First-principles data

BaNa2La (#123) by r2SCAN (remark: doubtful) => Fermi-surface average of vF 2.555 10⁵ m/s